Cd3Hg2Zn2Te7 (space group R3m), Sb substituting for Te (site 3 of 7), 4.76% Sb | PBE+D3 (remark: doubtful) | net μ_spin per cell: 0.456 μ_B | max. atomic spin moment ms: 0.109 μ_B
Al2GaInN4 (space group #25), neutral Ga vacancy defect (Vac(Ga)), 32-atom cell | DFT (PBEsol) | net μ_spin per cell: 3 μ_B | max. atomic spin moment ms: 0.462 μ_B
CoGeIrSi (space group #4), (100) facet, 9.3 Å film | DFT (PBEsol) (remark: doubtful: it includes the strain energy of another functional's geometry) | surface formation energy: 1.89 J m-2
Hf3Se8V (space group #12) | r2SCAN+rVV10 (remark: doubtful) | atomic volume: 23.9 Å^3/atom
SSe7Si2Sn2 (space group #1) | DFT (PBEsol) (remark: doubtful) | electron effective mass: 0.81 m_0
Na3I2Cl (space group C2/c) | DFT (PBEsol) | formation energy per atom: -1.53 eV atom⁻¹
orthorhombic CoP, substitutional Ni impurity at the Co site (Ni(Co)), 1 in 16 | DFT (LDA) | N(E) within ~0.4 eV of EF: 0.510 states/eV per atom
PdNiSeTe (space group P3m1), (11-20) surface, 7.9 Å film | DFT (LDA) | N(E) within ~0.2 eV of EF: 0.614 states/eV per atom